We ran r2SCAN on HSE06 geometries on Zr on Ga's site next to interstitial O in β-Ga2O3 in C2/m (charge 0, spin 1/2, on the Ga site with 6 O at a mean 2.00 Å, about C1 symmetry, nucleus: O with 3 Ga at 1.84 to 1.94 Å, 2.19 Å from the atom with the most spin) (remark: this charge is never the stable one) and found that its quadrupole coupling eQVzz/h of ¹⁷O is 4.19 MHz and its net spin on the atom (in its Voronoi cell) is 0.144 electrons. We ran LAK on r2SCAN geometries on Ga-doped MgZnO₂ (Pmc2₁), 6.25% Ga_Zn, 1.3×10²¹ cm⁻³ (ordered-alloy model without spin-orbit coupling, periodic arrangement of neutral dopant atoms, undoped bulk r2SCAN cell dimensions) (remark: not checked against measurements) and found that its Fermi level above the conduction band edge is 1.081 eV. When an O atom (bonded to 2 Si at 1.64 Å with an angle of 123°; 5.3 Å from the defect's centre; 3.8 Å into the amorphous SiO2 from the interface) at interstitial H (charge +1; at the interface) in a stack of 4H-SiC(112̄0) surface covered with nitrided SiO₂ is calculated with r2SCAN ΔSCF on HSE06 geometries (remark: atoms' shifts narrowly missed their lab check; one small model of the interface), the core-level O 1s binding-energy shift (relative to the same atom without the defect) is 0.36 eV. We ran HSE06 hybrid DFT on V_Al near the Al₀.₅Ga₀.₅N/GaN(0001) interface, with the Al₀.₅Ga₀.₅N pseudomorphic (GaN (0001̄) N-face against Al₀.₅Ga₀.₅N, interface 2, 6.0 Å into Al₀.₅Ga₀.₅N, site bonded to 4 N) (remark: one site in one model; one charge is only metastable; the defect moves or rebonds away from this site; not converged with the cell's size; this method missed its lab check) and found that its vertical level above valence band of GaN (charge +4 to +3) is 0.59 eV, its relaxation energy after the vertical transition (charge +4 to +3) is 0.74 eV and its mass-weighted displacement ΔQ between the charge states (+4/+3) is 1.9 amu^½ Å. When the gas-phase abstraction B(CH3)3 + Cl → B(CH2)(CH3)2 + HCl is calculated with transition-state theory with Eckart tunneling on CCSD(T)//ωB97X-D3(BJ) (remark: this method's rates of abstraction were about tenfold off measurements; a lower saddle may exist; overstated, as the saddle lies below the reactants), the log10 of the rate constant in cm³ molecule⁻¹ s⁻¹ (100 °C, high-pressure limit) is -10.4, the log10 of the rate constant in cm³ molecule⁻¹ s⁻¹ (200 °C, high-pressure limit) is -10.5, the log10 of the rate constant in cm³ molecule⁻¹ s⁻¹ (300 °C, high-pressure limit) is -10.6 and the log10 of the rate constant in cm³ molecule⁻¹ s⁻¹ (400 °C, high-pressure limit) is -10.6. When a nearest-neighbor Al_Hf–Sr_Hf pair in baddeleyite-type hafnium(IV) oxide (lowest-energy structure taken separately for each charge) is calculated with HSE06 hybrid DFT (remark: not checked against measurements), the lowest principal value of the elastic dipole (positive if it expands the crystal) (charge -3, Fermi level at the valence band top) is 2.2 eV, the middle principal value of the elastic dipole (positive if it expands the crystal) (charge -3, Fermi level at the valence band top) is 8.4 eV and the highest principal value of the elastic dipole (positive if it expands the crystal) (charge -3, Fermi level at the valence band top) is 27.7 eV. When Si_Bi in BiSbTe₃ in P2/m (ordered alloy) is calculated with DD-RSH-CAM + a hydrogenic model with r2SCAN's band mass (remark: an unsure finite-size correction; spin-orbit coupling matters here, and is left out; this method missed its lab check), the transition level above valence band (0/-1) is 0.00 eV and the transition level below conduction band (0/-1) is 0.47 eV. We ran r2SCAN+rVV10 on the band of the C-H stretch of CH2 bonded to C and N (the higher in wavenumber of 2 such; one mode per cell) at the reacting site before the step N-Hf(NH2)(NEtMe)2* + NH3 → N-Hf(NH2)2(NEtMe)* + HNEtMe (earlier: Hf(NEtMe)4 binds at N-H and loses NEtMe as HNEtMe, then NH3 replaces the grafted group's NEtMe with NH2, releasing HNEtMe) on β-Si₃N₄(0001) with 6.0 NH₂/nm² and 6.0 NH/nm² (supercell cross-section 1.5 nm²) (remark: not checked against measurements) and found that its infrared intensity (per cell, field normal to the surface) is 9.7 km/mol. We ran optB88-vdW//rev-vdW-DF2 on Ir(Me-amd)(CO)2 adsorbed on Ir(111) precovered with 15.5 Zn per nm² (1.61 nm² cell, Me-amd: N,N'-dimethylacetamidinate) (remark: the same calculation in rev-vdW-DF2 missed its lab check on clean surfaces) and found that its adsorption energy (negative if bound) is -1.42 eV and its change in adsorption energy from the clean surface (positive if weaker) is 1.94 eV. We ran RPBE//rev-vdW-DF2 on NH₃/Mo(110) with 2.3 EtCp nm⁻² preadsorbed (cell cross-section 1.75 nm^2) (remark: the same calculation in rev-vdW-DF2 missed its lab check on clean surfaces; the clean surface's cell may differ in width) and found that its change in adsorption energy from the clean surface (positive if weaker) is 0.87 eV. When N diffusion along the coincidence interface of Ir(111) with two sheets of graphene (13:16 surface unit cell match, twist angle 13.9°, graphene strain -0.5% and -0.5%) is calculated with r2SCAN+rVV10 (remark: the same calculation in r2SCAN missed its lab check; an idealized interface), the energy of the substitutional N above the most stable state of N there is 1.41 eV and the energy of the interstitial N above the most stable state of N there is 0.00 eV. We ran r2SCAN+rVV10//rev-vdW-DF2 on OH on Ru/Si-terminated CsCl-type RuSi(110) precovered with 14.4 Si atoms per square nanometre (cell cross-section 0.97 nm^2) (remark: the same calculation in rev-vdW-DF2 missed its lab check on clean surfaces; the surface itself rearranges; an adsorbed state may be short-lived) and found that its formation energy (against H2O(g) and H2(g)) is -1.02 eV and its change in adsorption energy from the clean surface (positive if weaker) is -0.61 eV. When antipolar Pbca-ZrO₂ with 6.25% of the host cations replaced by scandium and 3.12% by molybdenum (fully relaxed, single Zr₂₉Sc₂MoO₆₄ SQS) is calculated with HSE06 on r2SCAN+rVV10 geometries (remark: not checked against measurements), the calculated band gap (counting any defect levels) is 3.27 eV. We ran HSE06-D3(BJ)//r2SCAN+rVV10 on the ligand transfer F* + Sn(acac)2 → acac* + SnF(acac), which hands acac to a top Sr atom (originally bonded to 7 F) on SrF₂(111) facet (1.29 nm^2 surface supercell) (remark: not checked against measurements) and found that its adsorption energy before reaction (negative if bound) is -1.37 eV and its reaction energy (from the separated reactants to the separated products) is 0.10 eV. We ran r2SCAN+rVV10 on Rh(100) + 10.5 Br/nm² (adsorbed on the bare surface) (1.15 nm^2 surface supercell) (remark: a rebuilt layer, which a real surface needn't reach; its electronic state is in doubt; r2SCAN+rVV10's magnetism here may be an artefact; this method missed its lab check on level shifts) and found that its work function is 6.31 eV and its change in work function from the unmodified surface is 1.11 eV. We ran r2SCAN+rVV10 on the reaction Ge-Se + HCl → Ge-Cl + H-Se of one molecule with one Ge-Se bond in non-crystalline GeSe₂ (a single 2.4 Å bond, picked for its low product energy, between the attacked Ge (bound to 4 Se) and the leaving Se (bound to 2 Ge, bond angle 79°)) (remark: this method missed its lab check on reaction energies; a learned potential made the glass) and found that its reaction energy (from the free gas and the empty glass, negative if favourable) is -0.33 eV.